Q: What does harmonic transition-state theory on r²SCAN+rVV10//rev-vdW-DF2 give for the surface step CCCCC* ⟶ CCCC* + C* on the silicon-terminated (112) facet of tetragonal MoSi2 (remark: the same calculation in rev-vdW-DF2 missed its lab check on barriers; the surface itself rearranges)?
A: The log10 of the forward rate constant in s⁻¹ at 200 °C is -7.5, the log10 of the forward rate constant in s⁻¹ at 300 °C is -3.8, the log10 of the forward rate constant in s⁻¹ at 400 °C is -1.2 and the log10(k_rev/s⁻¹) at 300 °C, per site at unit coverages is 4.4.

Q: What does harmonic transition-state theory on optB88-vdW//rev-vdW-DF2 give for the reaction Ru(EtCp)* + O* → Ru(cyclo[C(CH2CH3)CCHCHCH])* + OH* on Ru(10-15) (remark: the same calculation in rev-vdW-DF2 missed its lab check on barriers; the barrier may be far too high, as the path may not begin at the reactant's lowest pose)?
A: The log10(k_f/s⁻¹) at 200 °C, per site at unit coverages is -2.4, the log10(k_f/s⁻¹) at 300 °C, per site at unit coverages is 0.4, the log10(k_f/s⁻¹) at 400 °C, per site at unit coverages is 2.3 and the log10(k_rev/s⁻¹) at 300 °C, per site at unit coverages is 4.4.

Q: What does harmonic transition-state theory on optB88-vdW//rev-vdW-DF2 give for AlH2(CH3)* → AlH(CH3)* + H* on the Al-terminated Al3Ti(110) surface (remark: the same calculation in rev-vdW-DF2 missed its lab check on barriers)?
A: The log10 of the forward rate constant in s⁻¹ at 200 °C is 9.6, the log10 of the forward rate constant in s⁻¹ at 300 °C is 10.3, the log10 of the forward rate constant in s⁻¹ at 400 °C is 10.9, the log10(k_rev/s⁻¹) at 300 °C, per site at unit coverages is 10.7 and the log10 of the reactive sticking coefficient at 300 °C is 0.0.

Task: estimate the harmonic transition-state theory on rev-vdW-DF2 result for the reaction ZrI4* + H* → ZrI3* + HI* on Si-terminated ZrSi2(021) (axes c < a < b) (remark: this method missed its lab check on barriers; the saddle is mainly another motion than the bond's breaking).
Answer: log10(k_f/s⁻¹) at 200 °C, per site at unit coverages -6.1, log10(k_f/s⁻¹) at 300 °C, per site at unit coverages -2.6, log10(k_f/s⁻¹) at 400 °C, per site at unit coverages -0.1 and log10(k_rev/s⁻¹) at 300 °C, per site at unit coverages 5.8

Task: estimate the harmonic transition-state theory on rev-vdW-DF2 result for the reaction CHCHCCCH2CHC* → CCHCH2CCCHC* + H* on Ir(111) (remark: this method missed its lab check on barriers).
Answer: log10 of the forward rate constant in s⁻¹ at 200 °C 5.9, log10 of the forward rate constant in s⁻¹ at 300 °C 7.2, log10 of the forward rate constant in s⁻¹ at 400 °C 8.2 and log10(k_rev/s⁻¹) at 300 °C, per site at unit coverages 8.3

Q: What does harmonic transition-state theory on optB88-vdW//rev-vdW-DF2 give for breakdown of CCC(C)O already adsorbed on molybdenum (110) into CCO* and C2* (remark: the same calculation in rev-vdW-DF2 missed its lab check on barriers)?
A: The log10 of the forward rate constant in s⁻¹ at 200 °C is 9.6, the log10 of the forward rate constant in s⁻¹ at 300 °C is 10.4, the log10 of the forward rate constant in s⁻¹ at 400 °C is 11.0 and the log10(k_rev/s⁻¹) at 300 °C, per site at unit coverages is 2.0.

Task: estimate the harmonic transition-state theory on r²SCAN+rVV10//rev-vdW-DF2 result for the reaction (MeCp)* + O* → cyclo[C(CH2)CHCHCHCH]* + OH* on Pt(111) (remark: the same calculation in rev-vdW-DF2 missed its lab check on barriers; the barrier may be too low, as DFT didn't follow the whole path).
Answer: log10(k_f/s⁻¹) at 200 °C, per site at unit coverages 4.0, log10(k_f/s⁻¹) at 300 °C, per site at unit coverages 5.5, log10(k_f/s⁻¹) at 400 °C, per site at unit coverages 6.6 and log10(k_rev/s⁻¹) at 300 °C, per site at unit coverages 2.6

Q: What does harmonic transition-state theory on r²SCAN+rVV10//rev-vdW-DF2 give for CH2CN(ads) → CHCN(ads) + H(ads) on the W(110) surface (remark: the same calculation in rev-vdW-DF2 missed its lab check on barriers)?
A: The log10 of the forward rate constant in s⁻¹ at 200 °C is 6.8, the log10 of the forward rate constant in s⁻¹ at 300 °C is 7.9, the log10 of the forward rate constant in s⁻¹ at 400 °C is 8.6 and the log10(k_rev/s⁻¹) at 300 °C, per site at unit coverages is 3.2.

Task: estimate the harmonic transition-state theory on RPBE//rev-vdW-DF2 result for MoCl4* → MoCl3* + Cl* on the Si-terminated Mo3Si(110) surface (remark: it probably has a faster way to split).
Answer: log10 of the forward rate constant in s⁻¹ at 200 °C 10.9, log10 of the forward rate constant in s⁻¹ at 300 °C 11.3, log10 of the forward rate constant in s⁻¹ at 400 °C 11.5, log10(k_rev/s⁻¹) at 300 °C, per site at unit coverages 6.8 and log10 of the reactive sticking coefficient at 300 °C 0.0

Q: What does harmonic transition-state theory on RPBE//rev-vdW-DF2 give for breakdown of CHC(O)O already adsorbed on copper (111) into CO2* and CH*?
A: The log10 of the forward rate constant in s⁻¹ at 200 °C is 7.4, the log10 of the forward rate constant in s⁻¹ at 300 °C is 8.5, the log10 of the forward rate constant in s⁻¹ at 400 °C is 9.3 and the log10(k_rev/s⁻¹) at 300 °C, per site at unit coverages is 2.0.

Task: estimate the harmonic transition-state theory on rev-vdW-DF2 result for SiHBr2* dissociation into SiBr2* and H* on the Si-terminated C49-TiSi2(021) surface (a < c < b) (remark: this method missed its lab check on barriers).
Answer: log10 of the forward rate constant in s⁻¹ at 200 °C 9.3, log10 of the forward rate constant in s⁻¹ at 300 °C 10.0, log10 of the forward rate constant in s⁻¹ at 400 °C 10.5 and log10(k_rev/s⁻¹) at 300 °C, per site at unit coverages 7.4

Q: What does harmonic transition-state theory on optB88-vdW//rev-vdW-DF2 give for the reaction H2O* + O* → 2 OH* on Ni/Si-terminated NiSi(010) (axes b < a < c) (remark: the same calculation in rev-vdW-DF2 missed its lab check on barriers)?
A: The log10(k_f/s⁻¹) at 200 °C, per site at unit coverages is 11.7, the log10(k_f/s⁻¹) at 300 °C, per site at unit coverages is 11.8, the log10(k_f/s⁻¹) at 400 °C, per site at unit coverages is 11.9 and the log10(k_rev/s⁻¹) at 300 °C, per site at unit coverages is 6.1.

Q: What does harmonic transition-state theory on optB88-vdW//rev-vdW-DF2 give for breakdown of CCHCHCHCCHC already adsorbed on nickel (111) into CCHCHCHC* and CHC* (remark: the same calculation in rev-vdW-DF2 missed its lab check on barriers)?
A: The log10 of the forward rate constant in s⁻¹ at 200 °C is 5.1, the log10 of the forward rate constant in s⁻¹ at 300 °C is 6.7, the log10 of the forward rate constant in s⁻¹ at 400 °C is 7.7 and the log10(k_rev/s⁻¹) at 300 °C, per site at unit coverages is 2.7.

Task: estimate the harmonic transition-state theory on RPBE//rev-vdW-DF2 result for SiFN(CH3)2* → SiN(CH3)2* + F* on the Si-terminated CoSi2(111) surface.
Answer: log10 of the forward rate constant in s⁻¹ at 200 °C 7.6, log10 of the forward rate constant in s⁻¹ at 300 °C 8.7, log10 of the forward rate constant in s⁻¹ at 400 °C 9.5 and log10(k_rev/s⁻¹) at 300 °C, per site at unit coverages 7.3

Q: What does harmonic transition-state theory on rev-vdW-DF2 give for the reaction Al(C2H5)3Cl* → Al(C2H5)2Cl* + C2H5* on Al/Ir-terminated IrAl(110) (remark: this method missed its lab check on barriers; a bond is so stretched that an adsorbate may be little more than its pieces; the barrier may be far too high, as the path may not begin at the reactant's lowest pose; the path may not begin at the reactant's pose; no saddle was found on the path)?
A: The log10 of the forward rate constant in s⁻¹ at 200 °C is 9.6, the log10 of the forward rate constant in s⁻¹ at 300 °C is 10.4 and the log10 of the forward rate constant in s⁻¹ at 400 °C is 11.0.

Q: What does harmonic transition-state theory on rev-vdW-DF2 give for the reaction Rh(acac)(CO)2* → Rh(acac)(CO)* + CO* on Rh(111) precovered with 1.3 acac per nm² (1.57 nm² cell, acac: acetylacetonate) (remark: this method missed its lab check on clean surfaces' barriers; may be too fast, as any rise to the separated fragments isn't counted)?
A: The log10 of the forward rate constant in s⁻¹ at 200 °C is 8.6, the log10 of the forward rate constant in s⁻¹ at 300 °C is 9.5, the log10 of the forward rate constant in s⁻¹ at 400 °C is 10.1 and the log10(s_r) at 300 °C, with s_r the reactive sticking coefficient without blocking by the layer is 0.0.

Q: What does harmonic transition-state theory on rev-vdW-DF2 give for the dissociation of adsorbed CH3C(CH2)CCH into adsorbed CH2C(CH2)CCH and adsorbed H on the Ru/Si-terminated (110) surface of CsCl-type RuSi (remark: this method missed its lab check on barriers)?
A: The log10 of the forward rate constant in s⁻¹ at 200 °C is 1.1, the log10 of the forward rate constant in s⁻¹ at 300 °C is 3.2, the log10 of the forward rate constant in s⁻¹ at 400 °C is 4.7, the log10(k_rev/s⁻¹) at 300 °C, per site at unit coverages is 8.8 and the log10 of the reactive sticking coefficient at 300 °C is 0.0.

Q: What does harmonic transition-state theory on rev-vdW-DF2 give for the reaction NbH2Cp2* → NbHCp2* + H* on Si-terminated NbSi2(10-12) (remark: this method missed its lab check on barriers)?
A: The log10 of the forward rate constant in s⁻¹ at 200 °C is 8.8, the log10 of the forward rate constant in s⁻¹ at 300 °C is 9.6, the log10 of the forward rate constant in s⁻¹ at 400 °C is 10.2 and the log10(k_rev/s⁻¹) at 300 °C, per site at unit coverages is 9.0.

Task: estimate the harmonic transition-state theory on optB88-vdW//rev-vdW-DF2 result for the reaction SiH2I* → SiHI* + H* on Si-terminated IrSi(011) (axes b < a < c) (remark: the same calculation in rev-vdW-DF2 missed its lab check on barriers).
Answer: log10 of the forward rate constant in s⁻¹ at 200 °C 11.2, log10 of the forward rate constant in s⁻¹ at 300 °C 11.6, log10 of the forward rate constant in s⁻¹ at 400 °C 11.8 and log10(k_rev/s⁻¹) at 300 °C, per site at unit coverages 9.5

Q: What does harmonic transition-state theory on rev-vdW-DF2 give for Ti(NH)Cl* → TiNCl* + H* on N/Ti-terminated TiN(100) (remark: this method missed its lab check on barriers; the barrier may be too low, as DFT didn't follow the whole path)?
A: The log10 of the forward rate constant in s⁻¹ at 200 °C is 3.3, the log10 of the forward rate constant in s⁻¹ at 300 °C is 4.9, the log10 of the forward rate constant in s⁻¹ at 400 °C is 6.1 and the log10(k_rev/s⁻¹) at 300 °C, per site at unit coverages is 12.9.

Task: estimate the harmonic transition-state theory on RPBE//rev-vdW-DF2 result for the reaction Cu(Me-amd)* → Cu* + Me-amd* on Al-terminated θ-CuAl2(001) (Me-amd: N,N'-dimethylacetamidinate) (remark: no saddle, as the path falls straight to the products).
Answer: log10 of the forward rate constant in s⁻¹ at 200 °C 5.7, log10 of the forward rate constant in s⁻¹ at 300 °C 6.8, log10 of the forward rate constant in s⁻¹ at 400 °C 7.5 and log10 of the reactive sticking coefficient at 300 °C 0.0

Q: What does harmonic transition-state theory on rev-vdW-DF2 give for the formation of NiCl2* and CH3N(CH2)CH2CH2N(CH3)CH3* from Ni(CH3N(CH2)CH2CH2N(CH3)CH3)Cl2* on NiAl(110) terminated by both Al and Ni atoms (remark: this method missed its lab check on barriers; the barrier may be far too high, as the path may not begin at the reactant's lowest pose)?
A: The log10 of the forward rate constant in s⁻¹ at 200 °C is 5.0, the log10 of the forward rate constant in s⁻¹ at 300 °C is 6.3, the log10 of the forward rate constant in s⁻¹ at 400 °C is 7.1 and the log10(k_rev/s⁻¹) at 300 °C, per site at unit coverages is 4.7.

Q: What does harmonic transition-state theory on rev-vdW-DF2 give for the reaction CH3CH(CH3)O* → CH3CHCH3* + O* on Al-terminated γ-TiAl(110) (remark: this method missed its lab check on barriers)?
A: The log10 of the forward rate constant in s⁻¹ at 200 °C is 4.7, the log10 of the forward rate constant in s⁻¹ at 300 °C is 6.3, the log10 of the forward rate constant in s⁻¹ at 400 °C is 7.4 and the log10(k_rev/s⁻¹) at 300 °C, per site at unit coverages is -2.1.

Task: estimate the harmonic transition-state theory on r²SCAN+rVV10//rev-vdW-DF2 result for CH3NH_ad → CH2NH_ad + H_ad on RhSi(011) (MnP-type, Si-terminated, axes b < a < c) (remark: the same calculation in rev-vdW-DF2 missed its lab check on barriers).
Answer: log10 of the forward rate constant in s⁻¹ at 200 °C 3.2, log10 of the forward rate constant in s⁻¹ at 300 °C 4.7, log10 of the forward rate constant in s⁻¹ at 400 °C 5.7 and log10(k_rev/s⁻¹) at 300 °C, per site at unit coverages 11.1

Task: estimate the harmonic transition-state theory on rev-vdW-DF2 result for CH3N(C)CHCN(CH)CH3(ads) → CH3N(C)CHCN(C)CH3(ads) + H(ads) on the Co(0001) surface (remark: this method missed its lab check on barriers).
Answer: log10 of the forward rate constant in s⁻¹ at 200 °C 11.6, log10 of the forward rate constant in s⁻¹ at 300 °C 11.9, log10 of the forward rate constant in s⁻¹ at 400 °C 12.2 and log10(k_rev/s⁻¹) at 300 °C, per site at unit coverages 8.3

Q: What does harmonic transition-state theory on rev-vdW-DF2 give for the reaction Sc(acac)3* + H* → Sc(acac)2* + Hacac* on Al/Sc-terminated Al3Sc(111) (Hacac: acetylacetone (enol), acac: acetylacetonate) (remark: this method missed its lab check on barriers; DFT didn't follow the whole path)?
A: The log10(k_f/s⁻¹) at 200 °C, per site at unit coverages is -7.5, the log10(k_f/s⁻¹) at 300 °C, per site at unit coverages is -3.8, the log10(k_f/s⁻¹) at 400 °C, per site at unit coverages is -1.2 and the log10(k_rev/s⁻¹) at 300 °C, per site at unit coverages is 7.6.

Task: estimate the harmonic transition-state theory on RPBE//rev-vdW-DF2 result for Cl loss from adsorbed Mo(NH2)Cl5 to give Mo(NH2)Cl4* and Cl* on β-Mo2N(001) with Mo/N termination.
Answer: log10 of the forward rate constant in s⁻¹ at 200 °C 11.6, log10 of the forward rate constant in s⁻¹ at 300 °C 11.9, log10 of the forward rate constant in s⁻¹ at 400 °C 12.1 and log10(k_rev/s⁻¹) at 300 °C, per site at unit coverages -11.0

Task: estimate the harmonic transition-state theory on rev-vdW-DF2 result for cyclo[C(CH2CH3)(SiH)CHCHCHCH]* → cyclo[C(CH2CH3)(Si)CHCHCHCH]* + H* on Ni-terminated δ-Ni2Si(100) (axes b < a < c) (remark: this method missed its lab check on barriers).
Answer: log10 of the forward rate constant in s⁻¹ at 200 °C 13.0, log10 of the forward rate constant in s⁻¹ at 300 °C 13.1, log10 of the forward rate constant in s⁻¹ at 400 °C 13.1 and log10(k_rev/s⁻¹) at 300 °C, per site at unit coverages 11.3

Q: What does harmonic transition-state theory on optB88-vdW//rev-vdW-DF2 give for the surface reaction AlI(ads) → Al(ads) + I(ads) on Al/Co-terminated CoAl(110) (remark: the same calculation in rev-vdW-DF2 missed its lab check on barriers; an earlier saddle may be higher)?
A: The log10 of the forward rate constant in s⁻¹ at 200 °C is 7.6, the log10 of the forward rate constant in s⁻¹ at 300 °C is 8.4, the log10 of the forward rate constant in s⁻¹ at 400 °C is 9.0, the log10(k_rev/s⁻¹) at 300 °C, per site at unit coverages is 8.0 and the log10 of the reactive sticking coefficient at 300 °C is 0.0.

Task: estimate the harmonic transition-state theory on optB88-vdW//rev-vdW-DF2 result for the reaction Al(CH3CH(CH2)CH3)2* + Ta(CH3)3Cl2* → Al(CH3CH(CH2)CH3)2Cl* + Ta(CH3)3Cl* on Al-terminated Al3Ta(110) (remark: the same calculation in rev-vdW-DF2 missed its lab check on barriers; an adsorbed state has a lower form, perhaps behind a barrier; a lower minimum lies just before the saddle; further bonds break past the saddle).
Answer: log10(k_f/s⁻¹) at 200 °C, per site at unit coverages 13.0, log10(k_f/s⁻¹) at 300 °C, per site at unit coverages 13.1 and log10(k_f/s⁻¹) at 400 °C, per site at unit coverages 13.1

Q: What does harmonic transition-state theory on RPBE//rev-vdW-DF2 give for the reaction CH3CHCH2* → CH3CHCH* + H* on Al/Rh-terminated RhAl(110)?
A: The log10 of the forward rate constant in s⁻¹ at 200 °C is 6.7, the log10 of the forward rate constant in s⁻¹ at 300 °C is 7.8, the log10 of the forward rate constant in s⁻¹ at 400 °C is 8.5, the log10(k_rev/s⁻¹) at 300 °C, per site at unit coverages is 8.9 and the log10 of the reactive sticking coefficient at 300 °C is -8.1.

Q: What does harmonic transition-state theory on r²SCAN+rVV10//rev-vdW-DF2 give for the reaction Hacac* → acac* + H* on Si-terminated PtSi(011) (axes b < a < c) (Hacac: acetylacetone (enol), acac: acetylacetonate) (remark: the same calculation in rev-vdW-DF2 missed its lab check on barriers)?
A: The log10 of the forward rate constant in s⁻¹ at 200 °C is 3.4, the log10 of the forward rate constant in s⁻¹ at 300 °C is 5.3, the log10 of the forward rate constant in s⁻¹ at 400 °C is 6.6, the log10(k_rev/s⁻¹) at 300 °C, per site at unit coverages is -3.0 and the log10 of the reactive sticking coefficient at 300 °C is 0.0.